Computed values

crystal  space group  system  theory  remark  result  experimental value
CoRuAs2  P21/m  on the lattice of CoRuP2  r2SCAN  -  near-Fermi-level density of states (DOS, window half-width ≈ 0.2 eV) 0.302 states/eV per atom  -
corundum-type Mg₄Ta₂O₉  -  biaxially strained by -0.75% in the (0001) plane  PBEsol  -  energy relative to the unstrained structure 1.486 meV/atom; mean biaxial stress (tension positive) -2.680 GPa  -
ScTa₂Ga₄  I4/mmm  -  AM05  doubtful: it includes the strain energy of another functional's geometry  formation enthalpy -0.41 eV atom⁻¹  -
K₂Li₂SrP₂  R3̄m  -  MACE-MPA-0 (machine-learned potential)  -  C44 3.74 GPa; VRH Poisson's ratio 0.267; speed of sound (longitudinal, polycrystalline) 3.942 km s⁻¹; aggregate shear-wave velocity V_S 2.222 km s⁻¹; θ_D from elastic constants 235.3 K  -
V5RhIn2  P-4m2  -  PET-OMat-S (machine-learned potential)  -  mean atomic volume 15.4 Å^3/atom  -
CsTlPdSe₂  Imm2  -  MACE-MPA-0 (machine-learned potential)  -  lowest Γ-point phonon frequency excluding acoustic modes (imaginary reported as negative) 16.69 1/cm  -
Gd₃Co₂Zn  P4/mmm  -  r2SCAN  without LO-TO splitting  ω_max(Γ) 155 1/cm  -
Nb₃MoAl₂B₂  P3m1  -  r2SCAN  -  mass per unit volume 6.285 g/cc; average nearest-neighbor distance ⟨d_NN⟩ 2.361 Å; unit-cell parameter a 3.155 Å; c-axis length 13.79 Å; mean distance d_avg of the 3 nearest atoms from the Mo site 2.159 Å  -
delafossite ScCuO₂  R3̄m  biaxially strained by +3% in the (0001) plane  AM05  doubtful  harmonic average of the effective mass of holes over crystal directions 0.993 m₀  -
C8H6CrS4  P-1  -  LDA  doubtful: it includes the strain energy of another functional's geometry  formation enthalpy 0.31 eV atom⁻¹  -
CuGaSnSe₄  I4̄  biaxially strained by +2% in the (001) plane  HSE06  -  unit-cell parameter a 5.769 Å; c-axis length 10.91 Å; mass per unit volume 5.195 g/cc; average nearest-neighbor distance ⟨d_NN⟩ 2.457 Å; min. Cu–1NN distance 2.476 Å; longest Cu bond length in the first coordination shell 2.476 Å  unstrained CuGaSnSe4 (tetragonal): density = 5.42 g/cm³ (calculated from X-ray cell)
SrTiV₂O₈  P3̄m1  initial structure: P3̄  PBEsol  -  relative total energy (P3̄m1 phase taken as zero) 0.00 meV/atom  -